First-principles data

crystal	symmetry	system	theory	remark	result	experimental value
Hf5S3Se5Te2	P3m1	neutral S-on-Se antisite (site 5 of 5), 45-atom cell	OFR2	-	density of electronic states g(E) within roughly 0.4 eV on either side of the Fermi level 0.222 states/eV per atom	-
ZnCd5Se3Te2S	Pm	-	PBEsol	doubtful: the gap is so narrow that the bands may be inverted	harmonic mean of the directional hole effective masses 0.128 m_e	-
Cd5 Se3 Te2	Cm, monoclinic	P-on-Te substitution (site 1 of 2), site fraction 1/6	LDA	doubtful: it includes the strain energy of another functional's geometry	substitution energy E_sub 1.24 eV	-
Ga1 Mg1 Sc1	P31m, trigonal	neutral Ga vacancy (next to 6 Mg and 3 Sc), 27-atom host supercell	r2SCAN	-	mean radial shift ⟨Δr⟩ of the defect's first neighbours (negative if inward) -0.076 Å; maximum host-atom displacement 0.257 Å	-
TiSe2	R-3m	-	LDA	doubtful: it includes the strain energy of another functional's geometry	enthalpy of formation -1.12 eV per atom	-
hexagonal InGaO3	P63/mmc, hexagonal	Be-on-Ga substitution, site fraction 1/6	PET-OMat-S (machine-learned potential)	-	substitution energy E_sub 0.96 eV	-
Ir2 Pt1	P-3m1, trigonal	(0001)-oriented surface, 13.4 Å thick film	PBEsol	-	γ_surf 2.95 J/m²	-
Sc6SbSe5	C2/m	S substituting for Se (site 1 of 3), 1 in 20	LDA	-	density of electronic states g(E) within roughly 0.4 eV on either side of the Fermi level 0.559 states/eV per atom	-
rutile GeO2	P42/mnm	Se substituting for Ge, 25% Se	GW (G0W0 from r²SCAN)	-	calculated largest spacing between adjacent energy levels near the Fermi level 2.777 eV; calculated gap between the highest occupied and lowest unoccupied levels 2.777 eV	undoped GeO2 (rutile, P42/mnm): band gap 4.68 eV
NiCl2	P63mc	Te substituting for Cl (site 2 of 2), 1 in 16	LDA	doubtful: the moment doesn't fit the electron count, so bands are partly filled on this k-mesh	net magnetic moment of the simulation cell (spin only) 14.07 Bohr magnetons; maximum spin magnetic moment on a single atom 1.399 Bohr magnetons	-
Mg3 Zr1	P4/mmm, tetragonal	neutral Mg-on-Zr antisite, 32-atom host supercell	r2SCAN	-	density of electronic states g(E) within roughly 0.4 eV on either side of the Fermi level 0.573 states/eV per atom	-
K2MnCl6	Fm-3m	Se substituting for Cl, 1 in 24	r2SCAN	doubtful: the moment doesn't fit the electron count, so bands are partly filled on this k-mesh	calculated largest spacing between adjacent energy levels near the Fermi level 0.665 eV; calculated gap between the highest occupied and lowest unoccupied levels 0.000 eV	-
Al1 As1 In1 Sb1	Pmmn, orthorhombic	(100)-oriented surface, 17.5 Å thick film	PBEsol	-	⟨dNN⟩ 2.724 Å; height difference between the highest and lowest nuclei in the film 15.70 Å; minimum interatomic distance 2.543 Å	-
Fe5 Pd1 Pt4	P2/m, monoclinic	(110)-oriented surface, 6.9 Å thick film	PBEsol	-	work function φ 4.83 eV	-
Hf3Mo2Pd	Cmmm	-	TM	-	density of electronic states g(E) within roughly 0.2 eV on either side of the Fermi level 1.004 states/eV per atom	-
Pb1 Se1 Sn1 Te1	R-3m, rhombohedral	P-on-Te substitution (next to 6 Sn), site fraction 1/8	TPSS	doubtful: it includes the strain energy of another functional's geometry	substitution energy E_sub 1.15 eV	-
sodium	Im-3m, cubic	(111)-oriented surface, 4.8 Å thick film	PBEsol	-	γ_surf 0.26 J/m²	Na (Im-3m): mean surface energy 0.28 J/m²
TaPtSe3Te	Cm	sheet, 1 layer	r²SCAN+D3(BJ)	-	density of electronic states g(E) within roughly 0.2 eV on either side of the Fermi level 0.607 states/eV per atom	-
O1 Zr2	P-3m1, trigonal	(11-20)-oriented surface, 6.5 Å thick film	HSE12	doubtful: it includes the strain energy of another functional's geometry	γ_surf 2.02 J/m²	-
Ta2MoO6	P42/mnm	-	SCAN+rVV10	-	calculated energy band gap 0.00 eV	-
Cr2 Pd1 Te4	I41/amd, tetragonal	Ni-on-Cr substitution, site fraction 1/8	r2SCAN	-	density of electronic states g(E) within roughly 0.4 eV on either side of the Fermi level 0.452 states/eV per atom; spin polarization near the Fermi level -2.92 %; net magnetic moment of the simulation cell (spin only) 19.73 Bohr magnetons; maximum spin magnetic moment on a single atom 3.300 Bohr magnetons	-
La4 N4 Pd1 Pt1	Cmmm, orthorhombic	-	vdW-DF3-opt2	-	isotropic aggregate VS 2.581 km/s; elastic Debye temperature θD 329.4 K	-
Ba1 Pb3	-	(0001)-oriented slab, ≈14-Å-thick layer	r²SCAN+rVV10	-	work function φ 3.19 eV	-
B11 TiAu	-	Sn-on-Ti substitution, site fraction 1/16	r2SCAN	-	substitution energy E_sub 0.88 eV	-
Ga1 In1 S1 Te1	Pm, monoclinic	Bi-on-Te substitution (4-fold site), site fraction 1/8	PBEsol	doubtful: the moment doesn't fit the electron count, so bands are partly filled on this k-mesh	net magnetic moment of the simulation cell (spin only) 0.545 Bohr magnetons; maximum spin magnetic moment on a single atom 0.055 Bohr magnetons	-
O8 Sr1 Ti4	R-3m, rhombohedral	La-on-Sr substitution, site fraction 1/4	r2SCAN	-	substitution energy E_sub -0.38 eV	-
MgZr2Au3	P4/mmm	(101) surface, 11.9 Å film	r2SCAN	-	density of electronic states g(E) within roughly 0.2 eV on either side of the Fermi level 0.790 states/eV per atom	-
Co2 La1 P2	P4/nmm, tetragonal	(100)-oriented surface, 6.0 Å thick film	r2SCAN	doubtful	density of electronic states g(E) within roughly 0.2 eV on either side of the Fermi level 0.495 states/eV per atom; spin polarization near the Fermi level -28.44 %; maximum spin magnetic moment on a single atom 1.564 Bohr magnetons	-
β-tungsten diphosphide	-	Li-on-W substitution, x_Li = 8.33%	PBEsol	-	density of electronic states g(E) within roughly 0.4 eV on either side of the Fermi level 0.215 states/eV per atom	-
Mg2 Si2 Y1	P4/mmm, tetragonal	-	r2SCAN	-	density of electronic states g(E) within roughly 0.4 eV on either side of the Fermi level 0.311 states/eV per atom	-
Zr2IrCo3	R-3m	-	PBEsol+DMFT	-	long-time d-shell moment in the paramagnet (maximum over sites) 0.275 Bohr magnetons; maximum equal-time d-shell moment 1.497 Bohr magnetons	-
Al8 Ir2 W1	Immm, orthorhombic	(001)-oriented surface, 5.5 Å thick film	HSEsol+SOC	-	work function φ 4.59 eV	-